First-principles data

[r2SCAN+rVV10] orthorhombic TiMgCs2O4 in Pca21, orthorhombic, (012) slab (remark: may be polar): surface energy = 0.76 J m⁻²
[r2SCAN] orthorhombic ZnBa2TeF4 in Pmn21, orthorhombic: total magnetic moment per atom = 0.00 μB/atom
[derived from r2SCAN, and from the RPA on the lowest face (on RPBE's orbitals, with r2SCAN's relaxation)] tetragonal Sr2TeF2 in I4/mmm, tetragonal: RPA Griffith toughness = 0.27 MPa √m
[r2SCAN] SnGe2Si in Pc: formation energy per atom = 0.04 eV per atom
[r2SCAN+rVV10] tetragonal ordered Ga0.5Al0.5Sb in P-4m2, tetragonal: volumetric mass density = 4.90 g cm⁻³, ΔE vs. competing phases = 4 meV per atom, cohesive energy = 3.31 eV per atom
[the study of doping limits (r2SCAN, against HSE06's band edges)] trigonal Zn4Sb2O9 in P-3c1, trigonal: Fermi-level limit for hole doping, measured upward from the top of the valence band = 1.72 eV, E_C − E_F at the n-type doping limit = -0.50 eV
[r2SCAN] tetragonal CoCaN in P4/mmm, tetragonal: total magnetic moment per atom = 0.00 μB/atom
[the study of doping limits (r2SCAN, against HSE06's band edges)] cubic HfRuC6N6 in Fm-3m, cubic: E_C − E_F at the n-type doping limit = 0.10 eV
[r2SCAN] monoclinic trisilicon tetranitride in C2/m, monoclinic: volumetric mass density = 3.00 g cm⁻³, ΔE vs. competing phases = 99 meV per atom, cohesive energy = 5.92 eV per atom [expt.: Si3N4 (hexagonal): cohesive energy = 5.93 eV per atom (atomization energy from thermochemical data at 298 K); Si3N4 (phase not stated): density = 3.19 g/cm³ (fibre)]
[DD-r2SCANH with spin-orbit coupling] orthorhombic TlCd2O5B in Pbam, orthorhombic: calculated E_gap = 2.53 eV
[r2SCAN+U] triclinic V3Sc2O8 in P-1, triclinic, (010) slab: H2O adsorption energy at a metal or metalloid cation site = -1.36 eV, NH3 adsorption energy at a metal or metalloid cation site = -1.48 eV, E_ads(H2O) − E_ads(NH3) on a metal or metalloid ion = 0.11 eV
[a hydrogen-like model (on r2SCAN's band mass)] hexagonal BeRb2SiO4 in P63mc, hexagonal, Al on the Be site (remark: a hydrogen-like estimate): E_C − E_D (HSE06) = 0.14 eV, HSE06 ionization energy of the deepest defect level, measured from the nearer band edge = 0.14 eV